Simulation summary

## Ta2Mo3C2N3 [P3m1]
DFT-r2SCAN results
ΔHf: -0.7 eV atom⁻¹

## Ti6In2N [P-3m1]
PET-OMat-S (machine-learned potential) results
ΔHf: -0.6 eV atom⁻¹